Computed values

| formula | system | method | remark | result |
|---|---|---|---|---|
| amorphous Al2O3 with 7.2 OH per nm² | butylamine adsorbed, 1.11 nm² cell | transition-state theory on optB88-vdW//r2SCAN+rVV10 | not checked against measurements; one patch of a glass that a learned potential made; the slab has a lower form | Arrhenius desorption activation energy of the intact molecule at 250 °C 1.64 eV; log10(k_des/s⁻¹) for molecular desorption at 150 °C -1.3; log10(k_des/s⁻¹) for molecular desorption at 250 °C 2.5; log10(k_des/s⁻¹) for molecular desorption at 350 °C 5.0; log10(k_des/s⁻¹) for molecular desorption at 450 °C 6.8 |
| amorphous SiO2 with 4.1 OH per nm² | TiCl4 adsorbed on a full inhibitor layer of acetic acid (bound by AcOH + OH* → C2H3O2* + H2O; 3.4 per nm²), less one molecule per cell,, 1.45 nm² cell | transition-state theory on rev-vdW-DF2//r2SCAN+rVV10 | not checked against measurements; one patch of a glass that a learned potential made; the slab has a lower form; with estimated vibrations | Arrhenius desorption activation energy of the intact molecule at 250 °C 0.69 eV; log10(k_des/s⁻¹) for molecular desorption at 150 °C 8.7; log10(k_des/s⁻¹) for molecular desorption at 250 °C 10.3; log10(k_des/s⁻¹) for molecular desorption at 350 °C 11.3 |
| clean (100) facet of Cu | MoOCl4 adsorbed, slab cell with a surface area of 1.01 nm² | transition-state theory on optB88-vdW//r2SCAN+rVV10 | not checked against measurements; a structure isn't fully relaxed | Arrhenius desorption activation energy of the intact molecule at 250 °C 2.79 eV; log10(k_des/s⁻¹) for molecular desorption at 150 °C -15.8; log10(k_des/s⁻¹) for molecular desorption at 250 °C -9.5; log10(k_des/s⁻¹) for molecular desorption at 350 °C -5.2; log10(k_des/s⁻¹) for molecular desorption at 450 °C -2.1 |
| clean (0001) facet of Ru | TiCl4 adsorbed on a full inhibitor layer of acetylacetone (enol) (bound by Hacac → C5H7O2* + ½ H2; 2.5 per nm²), less one molecule per cell,, slab cell with a surface area of 1.57 nm² | transition-state theory on r2SCAN+rVV10 | not checked against measurements; with estimated vibrations | Arrhenius desorption activation energy of the intact molecule at 250 °C 1.38 eV; log10 of the frequency factor for molecular desorption in s⁻¹ at 250 °C 17.5; log10(k_des/s⁻¹) for molecular desorption at 150 °C 1.1; log10(k_des/s⁻¹) for molecular desorption at 250 °C 4.3; log10(k_des/s⁻¹) for molecular desorption at 350 °C 6.4 |
| clean (100) surface of TiN | MoF6 adsorbed on a full inhibitor layer of bis(dimethylamino)dimethylsilane (bound by SiMe2(NMe2)2 → SiC4H12N* + C2H6N*; 1.1 per nm²), less one molecule per cell,, slab cell with a surface area of 1.78 nm² | transition-state theory on rev-vdW-DF2//r2SCAN+rVV10 | not checked against measurements; with estimated vibrations | Arrhenius desorption activation energy of the intact molecule at 400 °C 4.43 eV; log10(k_des/s⁻¹) for molecular desorption at 250 °C -24.9; log10(k_des/s⁻¹) for molecular desorption at 400 °C -15.4; log10(k_des/s⁻¹) for molecular desorption at 550 °C -9.4 |
| clean (110) facet of W | bis(tert-butylimido)bis(dimethylamido)molybdenum adsorbed on a full inhibitor layer of aniline (bound by aniline → C6H6N* + ½ H2; 2.0 per nm²), slab cell with a surface area of 1.48 nm² | transition-state theory on r2SCAN+rVV10 | not checked against measurements; with estimated vibrations | Arrhenius desorption activation energy of the intact molecule at 250 °C 1.04 eV; log10 of the frequency factor for molecular desorption in s⁻¹ at 250 °C 19.7; log10(k_des/s⁻¹) for molecular desorption at 150 °C 7.3; log10(k_des/s⁻¹) for molecular desorption at 250 °C 9.7; log10(k_des/s⁻¹) for molecular desorption at 350 °C 11.3 |
| amorphous WO3 with 4.1 OH per nm² (a model of tungsten's native oxide), carrying the product of O-H* + Ru(EtCp)2 → O-Ru(EtCp)* + EtCpH | H2 adsorbed, 1.46 nm² cell | transition-state theory on HSE06-D3(BJ)//r2SCAN+rVV10 | not checked against measurements; one patch of a glass that a learned potential made | Arrhenius desorption activation energy of the intact molecule at 250 °C 0.36 eV; log10(k_des/s⁻¹) for molecular desorption at 150 °C 11.1; log10(k_des/s⁻¹) for molecular desorption at 250 °C 11.9; log10(k_des/s⁻¹) for molecular desorption at 350 °C 12.4; log10(k_des/s⁻¹) for molecular desorption at 450 °C 12.8 |
| clean (111) facet of Pt | bis(ethylbenzene)molybdenum adsorbed, slab cell with a surface area of 1.07 nm² | transition-state theory on r2SCAN+rVV10 | a structure isn't fully relaxed; crowded by its periodic images; its electronic state is in doubt; the adsorbed molecule has a nearly broken bond | Arrhenius desorption activation energy of the intact molecule at 250 °C 3.79 eV; log10 of the frequency factor for molecular desorption in s⁻¹ at 250 °C 20.8; log10(k_des/s⁻¹) for molecular desorption at 150 °C -24.4; log10(k_des/s⁻¹) for molecular desorption at 250 °C -15.7; log10(k_des/s⁻¹) for molecular desorption at 350 °C -9.9; log10(k_des/s⁻¹) for molecular desorption at 450 °C -5.7 |
| clean (110) facet of Mo | bis(tert-butylimido)bis(dimethylamido)molybdenum adsorbed on a full inhibitor layer of acetylacetone (enol) (bound by Hacac → C5H7O2* + ½ H2; 3.3 per nm²), less one molecule per cell,, slab cell with a surface area of 1.54 nm² | transition-state theory on r2SCAN+rVV10 | not checked against measurements; with estimated vibrations | Arrhenius desorption activation energy of the intact molecule at 250 °C 0.85 eV; log10 of the frequency factor for molecular desorption in s⁻¹ at 250 °C 19.7; log10(k_des/s⁻¹) for molecular desorption at 150 °C 9.6; log10(k_des/s⁻¹) for molecular desorption at 250 °C 11.5; log10(k_des/s⁻¹) for molecular desorption at 350 °C 12.8 |
| amorphous Si3N4 with surface densities of 4.3 NH2 and 4.3 NH per nm² | TiCl4 adsorbed on a full inhibitor layer of acetic acid (bound by AcOH + NH2* → C2H3O2* + NH3; 4.3 per nm²), less one molecule per cell,, slab cell with a surface area of 1.16 nm² | transition-state theory on optB88-vdW//r2SCAN+rVV10 | not checked against measurements; one patch of a glass that a learned potential made; the slab has a lower form; with estimated vibrations | Arrhenius desorption activation energy of the intact molecule at 250 °C 1.43 eV; log10(k_des/s⁻¹) for molecular desorption at 150 °C 0.3; log10(k_des/s⁻¹) for molecular desorption at 250 °C 3.6; log10(k_des/s⁻¹) for molecular desorption at 350 °C 5.8 |
| amorphous MoO3, OH coverage 4.1 nm⁻² (native MoOx model) | HfCl4 adsorbed on a full inhibitor layer of acetic acid (bound by AcOH + OH* → C2H3O2* + H2O; 4.1 per nm²), slab cell with a surface area of 1.46 nm² | transition-state theory on HSE06-D3(BJ)//r2SCAN+rVV10 | not checked against measurements; a structure isn't fully relaxed; one patch of a glass that a learned potential made; the reference layer relaxed to a lower form; with estimated vibrations | Arrhenius desorption activation energy of the intact molecule at 250 °C 1.04 eV; log10(k_des/s⁻¹) for molecular desorption at 150 °C 5.4; log10(k_des/s⁻¹) for molecular desorption at 250 °C 7.8; log10(k_des/s⁻¹) for molecular desorption at 350 °C 9.4 |
| a-HfO2 with a surface OH coverage of 6.7 per nm² | 1-hexyne adsorbed, slab cell with a surface area of 1.19 nm² | transition-state theory on optB88-vdW//r2SCAN+rVV10 | not checked against measurements; one patch of a glass that a learned potential made | Arrhenius desorption activation energy of the intact molecule at 250 °C 0.98 eV; log10(k_des/s⁻¹) for molecular desorption at 150 °C 5.4; log10(k_des/s⁻¹) for molecular desorption at 250 °C 7.7; log10(k_des/s⁻¹) for molecular desorption at 350 °C 9.2; log10(k_des/s⁻¹) for molecular desorption at 450 °C 10.2 |
| a-TiO2 with a surface OH coverage of 4.1 per nm² | MoCl5 adsorbed on a full inhibitor layer of butanethiol (bound by BuSH + OH* → C4H9S* + H2O; 2.7 per nm²), less one molecule per cell,, slab cell with a surface area of 1.46 nm² | transition-state theory on HSE06-D3(BJ)//r2SCAN+rVV10 | not checked against measurements; one patch of a glass that a learned potential made; with estimated vibrations | Arrhenius desorption activation energy of the intact molecule at 400 °C 1.88 eV; log10(k_des/s⁻¹) for molecular desorption at 250 °C 0.4; log10(k_des/s⁻¹) for molecular desorption at 400 °C 4.5; log10(k_des/s⁻¹) for molecular desorption at 550 °C 7.1 |
| a-Ta2O5 with a surface OH coverage of 4.7 per nm² | MoCl5 adsorbed on a full inhibitor layer of bis(dimethylamino)dimethylsilane (bound by SiMe2(NMe2)2 + H* → SiC4H12N* + C2H7N; 3.1 per nm²), less one molecule per cell,, slab cell with a surface area of 1.27 nm² | transition-state theory on r2SCAN+rVV10 | not checked against measurements; one patch of a glass that a learned potential made; the adsorbed precursor is ionized, so this holds only at about one per cell; the slab has a lower form; with estimated vibrations | Arrhenius desorption activation energy of the intact molecule at 400 °C 0.87 eV; log10 of the frequency factor for molecular desorption in s⁻¹ at 400 °C 16.5; log10(k_des/s⁻¹) for molecular desorption at 250 °C 8.2; log10(k_des/s⁻¹) for molecular desorption at 400 °C 10.1; log10(k_des/s⁻¹) for molecular desorption at 550 °C 11.2 |